ordered Ta0.5Nb0.5P2 [Cm, no. 8], uniaxial ε_[100] = +3.6%, ε_⊥ = 0 | AM05 | strain energy 23.34 meV/atom | uniaxial tensile stress (negative in compression) 12.87 GPa
Lu2ScAlO6 [P4/mmm, no. 123] | PBEsol | B_0 196 GPa